| crystal | space group | system | method | remark | result |
|---|---|---|---|---|---|
| monoclinic BaCaAu2AsP | C2/m, no. 12 | - | r2SCAN+SOC | doubtful: it includes the strain energy of another functional's geometry | mixing enthalpy with respect to P-3m1 BaCaAu2As2 and P-3m1 BaCaAu2P2 -0.333 meV/atom |
| orthorhombic CuTlSSe | I2_12_12_1, no. 24 | - | PBEsol | - | atomic volume 23.4 A^3/atom |
| tetragonal Zr4NiCu | P4/mmm, no. 123 | - | MACE-MPA-0 (machine-learned potential) | - | E_form -0.21 eV atom⁻¹ |
| orthorhombic NiAuIn | Imma, no. 74 | uniaxially strained by +2% along [010] | BLYP | - | density of states N(E) averaged over approximately EF ± 0.2 eV 0.368 states/eV per atom; strain energy 1.330 meV/atom; longitudinal stress in uniaxial tension (+) or compression (−) 1.091 GPa |
| Ta2NbMo3C3 | P3m1 | - | PBEsol | - | bulk resistivity at room temperature 12.7 micro-ohm cm |
| rhombohedral YAgSeTe | R-3m, no. 166 | - | HSE06 | - | E_form -1.27 eV atom⁻¹ |
| orthorhombic Nb2Mo4RuPt | Pmmm, no. 47 | - | HSE06 | doubtful: it includes the strain energy of another functional's geometry | E_form -0.11 eV atom⁻¹ |
| hexagonal InCu | P6_3/mmc, no. 194 | external pressure of 10 GPa | PET-MAD-S 1.6 (machine-learned potential) | - | atomic volume 16.8 A^3/atom |
| monoclinic Na2Li2HfO4 | C2/m, no. 12 | - | PBEsol | - | ΘD (elastic) 448.5 K |
| tetragonal Ti2TaNbC4 | P4mm, no. 99 | - | r2SCAN | - | atomic volume 10.7 A^3/atom |
| TiMoSe3Te | P3m1 | - | rev-vdW-DF2 | without LO-TO splitting | maximum zone-center phonon frequency (no LO-TO splitting) 308 cm-1 |
| Mg4LaAg | P4/mmm | - | PBEsol | - | wavenumber of the lowest-lying optical phonon at the Brillouin zone centre (negative if imaginary) 63.81 cm-1 |
| trigonal PbGe2 | P-3m1, no. 164 | - | AM05 | - | atomic volume 29.0 A^3/atom |
| tetragonal Al2SnS | I-42d, no. 122 | - | PBEsol | - | ΘD (elastic) 306.8 K |
| rhombohedral In3Ga4P6As | R3m, no. 160 | +3% equibiaxial strain in (0001), other strain components zero | r2SCAN | - | strain energy 21.86 meV/atom; mean in-plane normal stress in the tension-positive convention 4.751 GPa |
| hexagonal ZrP | P63/mmc | - | r2SCAN | - | 300 K lattice-scattering resistivity in the basal plane 25.10 micro-ohm cm; c-axis electron-phonon resistivity at 300 K 43.47 micro-ohm cm; EPC constant λ 0.253; mean free path of electrons at 300 K 9.091 nm |
| tetragonal Pt4Se3S | I-42m, no. 121 | - | r2SCAN | - | E_form -0.41 eV atom⁻¹ |
| monoclinic Ir2Rh2Cu | Cm, no. 8 | - | r2SCAN | - | smallest first-neighbour distance of copper 2.652 Å; maximum distance from Cu to its first-shell neighbors 2.690 Å |
| monoclinic YInSe3 | Cm, no. 8 | - | HSE06+D3(BJ) | - | calculated energy band gap 1.62 eV |
| trigonal vanadium ditelluride | P-3m1, no. 164 | under +2.4% shear between [1-100] and [0001] | rVV10 | - | density of states N(E) averaged over approximately EF ± 0.2 eV 0.879 states/eV per atom; ⟨vF⟩ 1.858 10⁵ m/s; spin polarisation near the Fermi level 74.42 %; maximum atom-resolved spin moment 1.358 μB; strain energy 0.742 meV/atom; shear stress component 0.361 GPa |
| VCu3 | I4/mmm | - | HSE03 | - | atomic volume 12.2 A^3/atom |
| orthorhombic ZrAuZn | Amm2, no. 38 | - | r2SCAN | - | density of states N(E) averaged over approximately EF ± 0.4 eV 0.580 states/eV per atom; max. Γ phonon freq. (computed cell) 222.6 cm-1 |
| tetragonal HfTiAu2 | P4mm, no. 99 | -2.25% equibiaxial strain in (001), other strain components zero | PET-MAD-S 1.6 (machine-learned potential) | without LO-TO splitting | maximum zone-center phonon frequency (no LO-TO splitting) 259 cm-1 |
| B2 RhY | - | - | PBEsol | without LO-TO splitting | maximum zone-center phonon frequency (no LO-TO splitting) 146 cm-1 |
| tetragonal Ag3SbTe4 | I-42m, no. 121 | - | MACE-MPA-0 (machine-learned potential) | - | wavenumber of the lowest-lying optical phonon at the Brillouin zone centre (negative if imaginary) 28.24 cm-1 |
| GeSi3 | R3m | - | PBEsol | - | atomic volume 20.6 A^3/atom |
| hexagonal Mg3ZnO4 | P-6m2, no. 187 | biaxially strained by +0.75% in the (0001) plane | PET-OMat-S (machine-learned potential) | - | strain energy 0.909 meV/atom; mean in-plane normal stress in the tension-positive convention 1.645 GPa |
| monoclinic MgZn2CdTe4 | Pm, no. 6 | - | PET-MAD-S 1.6 (machine-learned potential) | - | E_form -0.71 eV atom⁻¹ |
| Ba4Se3SI4 | C2 | - | HSE06 | - | atomic volume 39.5 A^3/atom |
| rhombohedral TaIrCoAl | R3m, no. 160 | - | r2SCAN | - | a-axis length 4.328 Å; unit-cell parameter c 10.59 Å; calculated density 13.31 g cm⁻³; nearest-neighbor distance averaged over all atoms 2.647 Å; smallest first-neighbour distance of iridium 2.646 Å; maximum distance from Ir to its first-shell neighbors 2.650 Å |
| rhombohedral In3AlN2As2 | R3m, no. 160 | - | HSE06 | - | E_form -0.01 eV atom⁻¹ |
| trigonal Re3S3Se2Te | P3m1, no. 156 | - | rVV10 | - | density of states N(E) averaged over approximately EF ± 0.2 eV 0.911 states/eV per atom; spin polarisation near the Fermi level 15.08 %; maximum atom-resolved spin moment 0.465 μB |